With r²SCAN, we obtain for tetragonal Ga2S2Te (space group I4/mmm, #139) a density of states within about 0.2 eV of the Fermi energy of 0.643 states/eV per atom. With PBE, we obtain for hexagonal YPt5 intermetallic (space group P6/mmm, #191) a density of states within about 0.2 eV of the Fermi energy of 0.718 states/eV per atom. Calculations on cubic ZrCu2Au intermetallic (space group Fm-3m, #225) with PBE yield a density of states within about 0.2 eV of the Fermi energy of 0.599 states/eV per atom, an average Fermi velocity of 4.537 10⁵ m/s, a Voigt–Reuss–Hill shear modulus of 40.92 GPa, an E_VRH of 112.0 GPa, a stiffness matrix element C11 of 159.7 GPa and a stiffness matrix element C12 of 132.4 GPa. Calculations on ZrTiSi2 (space group P21/m) (+3% biaxial strain in the (100) plane, other dimensions held) with WC yield a density of states within about 0.2 eV of the Fermi energy of 0.306 states/eV per atom. With PBE, we obtain for CaIn (space group Pm-3m) a density of states within about 0.2 eV of the Fermi energy of 0.495 states/eV per atom, an average Fermi velocity of 8.826 10⁵ m/s, a Voigt–Reuss–Hill shear modulus of 18.75 GPa, an E_VRH of 47.58 GPa, a stiffness matrix element C11 of 43.97 GPa and a stiffness matrix element C12 of 29.45 GPa. With PBEsol, we obtain for rhombohedral Lu2AsBi (space group R-3m, #166) (in the Lu2PBi lattice) a density of states within about 0.2 eV of the Fermi energy of 0.229 states/eV per atom and an average Fermi velocity of 6.833 10⁵ m/s. Calculations on cubic nickel germanide (space group P2_13, #198) with PBE yield a density of states within about 0.2 eV of the Fermi energy of 0.439 states/eV per atom. With SCAN, we obtain for SrAg4As2 (space group R-3m) a density of states within about 0.2 eV of the Fermi energy of 0.082 states/eV per atom. Calculations on Sn5C4Ge (space group R3m) with LDA yield a density of states within about 0.2 eV of the Fermi energy of 0.140 states/eV per atom. Calculations on TaSiC2 (space group P63mc) (at 5 GPa) with PW91 yield a density of states within about 0.2 eV of the Fermi energy of 0.339 states/eV per atom. Calculations on rhombohedral Co3PtSi4 (cobalt platinum silicide) (space group R3, #146) with LDA yield a density of states within about 0.2 eV of the Fermi energy of 0.439 states/eV per atom. With PBEsol, we obtain for CaAgAs (space group P63/mmc) (on the lattice of SrAgAs) a density of states within about 0.2 eV of the Fermi energy of 0.027 states/eV per atom. With PBEsol, we obtain for tetragonal BaPd2P2 (barium palladium phosphide) (space group P4/mmm, #123) (pressure: 1 GPa) a density of states within about 0.2 eV of the Fermi energy of 0.326 states/eV per atom. With PBE, we obtain for tetragonal Hf2Ge (hafnium germanide) (space group I4/mcm, #140) ((100) plane strained biaxially by +3%) a density of states within about 0.2 eV of the Fermi energy of 0.452 states/eV per atom, a strain energy Es of 28.25 meV/atom and an average in-plane stress (tensile positive) of 7.145 GPa. With optB88-vdW, we obtain for orthorhombic ordered Cd0.4Zn0.6O (space group Immm, #71) (pressure: 4 GPa) (remark: doubtful) a density of states within about 0.2 eV of the Fermi energy of 0.045 states/eV per atom. Calculations on FeSi-type RhSn (ε_[110] = +0.5%, uniaxial) with LDA (remark: doubtful) yield a density of states within about 0.2 eV of the Fermi energy of 0.234 states/eV per atom. With r²SCAN, we obtain for PbSi3CGe3 (space group R3m) (at 1.5 GPa) a density of states within about 0.2 eV of the Fermi energy of 0.130 states/eV per atom. With RPBE, we obtain for tetragonal CeRu2Si2 (cerium ruthenium silicide) (space group I4/mmm, #139) (remark: doubtful) a density of states within about 0.2 eV of the Fermi energy of 1.127 states/eV per atom. Calculations on orthorhombic MgBi2 intermetallic (space group Cmcm, #63) with r2SCAN+rVV10 yield a density of states within about 0.2 eV of the Fermi energy of 0.484 states/eV per atom. With LDA, we obtain for A15 Mo3Ga (space group Pm-3n, #223) ((001) plane strained biaxially by +1%) a density of states within about 0.2 eV of the Fermi energy of 0.480 states/eV per atom. With PBEsol, we obtain for trigonal PtPbCSn (space group P3m1, #156) a density of states within about 0.2 eV of the Fermi energy of 0.454 states/eV per atom. Calculations on rhombohedral CoNi3Si4 (cobalt nickel silicide) (space group R3, #146) (+6.75% [0001]/[11-20] shear strain) with PBE yield a density of states within about 0.2 eV of the Fermi energy of 0.325 states/eV per atom, a strain energy Es of 11.90 meV/atom and a shear stress of 4.792 GPa. With revPBE, we obtain for tetragonal PdInSi (palladium indium silicide) (space group I4mm, #107) a density of states within about 0.2 eV of the Fermi energy of 0.414 states/eV per atom. With PBEsol, we obtain for NbMn2Al (space group Fm-3m) (+1% biaxial strain in the (001) plane) a density of states within about 0.2 eV of the Fermi energy of 0.767 states/eV per atom, an average Fermi velocity of 2.308 10⁵ m/s, a spin polarisation of the electronic states near the Fermi level of -93.89 %, a max. atomic spin moment ms of 1.153 μB, a strain energy Es of 2.469 meV/atom and an average in-plane stress (tensile positive) of 3.159 GPa. With r²SCAN, we obtain for bcc tantalum a density of states within about 0.2 eV of the Fermi energy of 1.282 states/eV per atom and an average Fermi velocity of 6.118 10⁵ m/s. With r2SCAN+rVV10, we obtain for tetragonal W4BS (space group I-4m2, #119) a density of states within about 0.2 eV of the Fermi energy of 0.594 states/eV per atom. Calculations on orthorhombic tungsten tetraboride (space group Immm, #71) with rev-vdW-DF2 yield a density of states within about 0.2 eV of the Fermi energy of 0.084 states/eV per atom. Calculations on trigonal CoPt2Ni intermetallic (space group P3m1, #156) ((0001) plane strained biaxially by -1.5%) with WC yield a density of states within about 0.2 eV of the Fermi energy of 1.149 states/eV per atom, an average Fermi velocity of 3.312 10⁵ m/s, a spin polarisation of the electronic states near the Fermi level of -65.59 % and a max. atomic spin moment ms of 1.948 μB. Calculations on tetragonal Pt5InAs (platinum indium arsenide) (space group P4/mmm, #123) with PBE yield a density of states within about 0.2 eV of the Fermi energy of 0.184 states/eV per atom. Calculations on rhombohedral ZrNbCN (space group R3m, #160) with PBEsol yield a density of states within about 0.2 eV of the Fermi energy of 0.337 states/eV per atom and an average Fermi velocity of 6.563 10⁵ m/s. With r²SCAN, we obtain for tetragonal Ir3Ag3Sb2 (iridium silver antimonide) (space group P4mm, #99) a density of states within about 0.2 eV of the Fermi energy of 0.430 states/eV per atom. Calculations on α-manganese telluride (space group P6_3/mmc, #194) with LDA yield a density of states within about 0.2 eV of the Fermi energy of 0.245 states/eV per atom, an average Fermi velocity of 3.333 10⁵ m/s and a max. atomic spin moment ms of 4.169 μB. As measured, it has an ordered moment of 5 μB (NiAs type, for Mn).